Computed values

O interstitial near the GeO2–Ge(001) interface, 7.6 Å into the Ge from interface 1, bonded to 2 Ge at charge 0
functional: HSE06
remark: one site in one model; shallow levels aren't counted
Fermi-level-independent charge state within the band gap of Ge: 0.00 e